| Crystal | Space group | System | Method | Defect formation energy [eV] |
|---|---|---|---|---|
| Ta2Si | Fm-3m, cubic | neutral tantalum vacancy defect (Vac_{Ta}), 24-atom cell, Si-rich | PBE | 0.95 |